{"formula": "Sr₆P₃S", "sg": "P2₁/c, monoclinic", "xc": "r2SCAN+rVV10", "volume [Å³/atom]": 31.9}
{"formula": "PdCuSr₂O₄", "sg": "P4/mmm, tetragonal", "xc": "r2SCAN+U", "volume [Å³/atom]": 13.6}
{"formula": "Zn₂AuZr", "sg": "Cmcm, orthorhombic", "xc": "r²SCAN", "volume [Å³/atom]": 16.9}
{"formula": "AlPtLa", "sg": "Pnma, orthorhombic", "xc": "r²SCAN", "volume [Å³/atom]": 21.8}
{"formula": "Ag₂PdSr₂", "sg": "C2/m, monoclinic", "xc": "r²SCAN", "volume [Å³/atom]": 26.9}
{"formula": "MgYLiCl₆", "sg": "P3̄1c, trigonal", "xc": "r²SCAN", "volume [Å³/atom]": 23.8}
{"formula": "Au₄AgBa₂Si₃", "sg": "P4̄m2, tetragonal", "xc": "r²SCAN", "volume [Å³/atom]": 22.0}
{"formula": "AgSe₂Br", "sg": "P2₁/c, monoclinic", "xc": "r2SCAN+rVV10", "volume [Å³/atom]": 26.4}
{"formula": "Zn₅Mg₆Sr₃", "sg": "Pmmn, orthorhombic", "xc": "r²SCAN", "volume [Å³/atom]": 24.0}
{"formula": "Al₂AgNi₃Zr₂", "sg": "P3m1, trigonal", "xc": "r²SCAN", "volume [Å³/atom]": 15.5}
{"formula": "SmCu4Ag", "sg": "F-43m", "xc": "r²SCAN", "volume [Å³/atom]": 15.2}
{"formula": "CCl3F", "sg": "Pbca", "xc": "r2SCAN+rVV10", "volume [Å³/atom]": 21.2}